Computed values

We ran LDA on YAl3O6 [R3, rhombohedral] (fixed InAl3O6 cell) and found that its average electron effective mass is 0.46 mₑ.
We ran PBE on BST 50/50 (BaSrTi2O6) [P4/mmm, tetragonal] and found that its volume is 12.7 Å^3/atom.